Simulation summary

| Formula | Case | Theory | Remark | Log10 of the uptake rate on Cu(111) over that on SiOCH (150 °C) | Log10 of the uptake rate on Cu(111) over that on SiOCH (250 °C) | Log10 of the uptake rate on Cu(111) over that on SiOCH (350 °C) |
|---|---|---|---|---|---|---|
| bare Cu(111) versus methylated amorphous SiO2 (a model of SiOCH), with 2.8 Si-CH3 and 1.4 OH per nm² | initial uptake of (2,4-dimethylpentadienyl)(ethylcyclopentadienyl)ruthenium after the inhibitor bis(dimethylamino)dimethylsilane (100 Pa; a full layer wherever it stays), precursor at 10 Pa | transition-state theory on optB88-vdW//r²SCAN+rVV10 (no better than guessing on published processes) | r2SCAN+rVV10 missed its lab check on sticking probabilities; first steps on ideal surfaces, not a film's selectivity; one patch of a glass that a learned potential made; the slab may have a lower form; this approach missed its lab check on selectivity; uptake on Cu(111) may be too high; uptake on SiOCH is rough | 11.8 | 8.9 | 6.8 |